Computed values

Calculations on orthorhombic Ge2Pd4Sc3Si2 [Immm] with r²SCAN yield an ε_2 at 3 eV excluding the intraband (Drude) term of 14 and an ε_2 at 5 eV excluding the intraband (Drude) term of 8.4. With r²SCAN, we obtain for orthorhombic Co5V3 [Cmmm] an ε_2 at 0.5 eV excluding the intraband (Drude) term of 62, an ε_2 at 0.75 eV excluding the intraband (Drude) term of 39, an ε_2 at 1 eV excluding the intraband (Drude) term of 35, an ε_2 at 1.25 eV excluding the intraband (Drude) term of 32, an ε_2 at 1.5 eV excluding the intraband (Drude) term of 33 and an ε_2 at 2 eV excluding the intraband (Drude) term of 29. Calculations on trigonal Cm2SiI2 [P-3m1] with r2SCAN+rVV10 yield an ε_2 at 0.5 eV excluding the intraband (Drude) term of 8.0, an ε_2 at 0.75 eV excluding the intraband (Drude) term of 4.8, an ε_2 at 1 eV excluding the intraband (Drude) term of 6.0, an ε_2 at 1.25 eV excluding the intraband (Drude) term of 7.2, an ε_2 at 1.5 eV excluding the intraband (Drude) term of 5.3 and an ε_2 at 2 eV excluding the intraband (Drude) term of 3.2. Calculations on orthorhombic Ag2Ga9In3 [Immm] with r²SCAN yield an ε_2 at 3 eV excluding the intraband (Drude) term of 9.5 and an ε_2 at 5 eV excluding the intraband (Drude) term of 2.2. With r²SCAN, we obtain for orthorhombic CaCu2 [Imma] an ε_2 at 3 eV excluding the intraband (Drude) term of 7.7 and an ε_2 at 5 eV excluding the intraband (Drude) term of 3.7. Calculations on tetragonal AuCoSn4 [P4/mmm] with r²SCAN yield an ε_2 at 0.5 eV excluding the intraband (Drude) term of 48, an ε_2 at 0.75 eV excluding the intraband (Drude) term of 41, an ε_2 at 1 eV excluding the intraband (Drude) term of 37, an ε_2 at 1.25 eV excluding the intraband (Drude) term of 31, an ε_2 at 1.5 eV excluding the intraband (Drude) term of 34 and an ε_2 at 2 eV excluding the intraband (Drude) term of 27. With r²SCAN, we obtain for tetragonal Hf4NO [I41md] an ε_2 at 3 eV excluding the intraband (Drude) term of 12 and an ε_2 at 5 eV excluding the intraband (Drude) term of 7.6. Calculations on orthorhombic Au2Ba8GaRh [Cmmm] with r²SCAN yield an ε_2 at 0.5 eV excluding the intraband (Drude) term of 28, an ε_2 at 0.75 eV excluding the intraband (Drude) term of 28, an ε_2 at 1 eV excluding the intraband (Drude) term of 24, an ε_2 at 1.25 eV excluding the intraband (Drude) term of 22, an ε_2 at 1.5 eV excluding the intraband (Drude) term of 19 and an ε_2 at 2 eV excluding the intraband (Drude) term of 9.8. With r2SCAN+rVV10, we obtain for rhombohedral I8LiSn3 [R-3m] an ε_2 at 3 eV excluding the intraband (Drude) term of 2.8 and an ε_2 at 5 eV excluding the intraband (Drude) term of 9.6. Calculations on orthorhombic AuCuY [Cmcm] with r²SCAN yield an ε_2 at 0.5 eV excluding the intraband (Drude) term of 69, an ε_2 at 0.75 eV excluding the intraband (Drude) term of 46, an ε_2 at 1 eV excluding the intraband (Drude) term of 24, an ε_2 at 1.25 eV excluding the intraband (Drude) term of 17, an ε_2 at 1.5 eV excluding the intraband (Drude) term of 16 and an ε_2 at 2 eV excluding the intraband (Drude) term of 11. Calculations on monoclinic Au2InPd8 [C2/m] with r²SCAN yield an ε_2 at 0.5 eV excluding the intraband (Drude) term of 87, an ε_2 at 0.75 eV excluding the intraband (Drude) term of 70, an ε_2 at 1 eV excluding the intraband (Drude) term of 46, an ε_2 at 1.25 eV excluding the intraband (Drude) term of 34, an ε_2 at 1.5 eV excluding the intraband (Drude) term of 26 and an ε_2 at 2 eV excluding the intraband (Drude) term of 17. With r²SCAN, we obtain for trigonal Au6Ca2In [P-3m1] an ε_2 at 0.5 eV excluding the intraband (Drude) term of 74, an ε_2 at 0.75 eV excluding the intraband (Drude) term of 64, an ε_2 at 1 eV excluding the intraband (Drude) term of 51, an ε_2 at 1.25 eV excluding the intraband (Drude) term of 35, an ε_2 at 1.5 eV excluding the intraband (Drude) term of 26 and an ε_2 at 2 eV excluding the intraband (Drude) term of 14. With r²SCAN, we obtain for tetragonal Cu4IrZn5 [P4/mmm] an ε_2 at 3 eV excluding the intraband (Drude) term of 7.7 and an ε_2 at 5 eV excluding the intraband (Drude) term of 7.4. Calculations on hexagonal Ba2Ge3Si4Sr3 [P-62m] with r²SCAN yield an ε_2 at 3 eV excluding the intraband (Drude) term of 17 and an ε_2 at 5 eV excluding the intraband (Drude) term of 7.3. Calculations on cubic BaBiMgO6Sr [F-43m] with r²SCAN yield an ε_2 at 0.5 eV excluding the intraband (Drude) term of 11, an ε_2 at 0.75 eV excluding the intraband (Drude) term of 3.2, an ε_2 at 1 eV excluding the intraband (Drude) term of 2.3, an ε_2 at 1.25 eV excluding the intraband (Drude) term of 0.91, an ε_2 at 1.5 eV excluding the intraband (Drude) term of 0.41 and an ε_2 at 2 eV excluding the intraband (Drude) term of 0.15. Calculations on BaPdAgIn [R3m] with r²SCAN yield an ε_2 at 3 eV excluding the intraband (Drude) term of 4.8 and an ε_2 at 5 eV excluding the intraband (Drude) term of 4.0.